RPBE gives Ir 3-atom cluster supported on TiN(111) with a complete O layer occupying the next layer of N sites (minimum-energy configuration found, non-reacted with the surface) (remark: the same calculation in r2SCAN+rVV10 missed its lab check; rests on an intact structure that is metastable against reacting with the surface; a cluster changed between flat and heaped in this method; the flat form may be barely stable, or a saddle; an idealized termination) a −E_form per atom of the adsorbed cluster, relative to isolated adatoms (positive = stable) of 2.20 eV, a formation energy per metal atom (reference: bulk metal) of 3.43 eV and a per-atom atomisation energy of the adsorbed cluster into gas-phase atoms, leaving the clean slab of 3.10 eV.